Task: estimate the HSE06 result for Be on Hf's site in monoclinic HfO2 (space group P21/c) (charge -1, spin 1/2, about C1 symmetry, nucleus: Hf with 7 O at 2.02 to 2.25 Å, 4.23 Å from the atom with the most spin) (remark: this charge is never the stable one; the isotropic part lacks core polarization).
Answer: isotropic hyperfine coupling constant of ¹⁷⁷Hf 30.3 MHz and ¹⁷⁷Hf anisotropic hyperfine parameter b (A∥ = a + 2b) 4.96 MHz